First-principles data

* MoZn3 in P63/mmc: r2SCAN bare conduction-electron plasma energy E_p 1.93 eV, lowest bare plasma energy over all polarisations 1.60 eV, lowest plasmon excitation energy 16.13 eV, opaque-surface solar absorptance α_sol 50 %, visible light transmittance of a 10 nm film 24 %, energy width ΔE of the hyperbolic window 0.00 eV
* La₂Cu₄Zn₃Al in P4̄m2: r2SCAN bare conduction-electron plasma energy E_p 3.84 eV, lowest bare plasma energy over all polarisations 3.09 eV, lowest plasmon excitation energy 12.33 eV, LSPR quality factor −ε′/ε″ (λ = 633 nm) 0.92, opaque-surface solar absorptance α_sol 31 %, visible light transmittance of a 10 nm film 32 %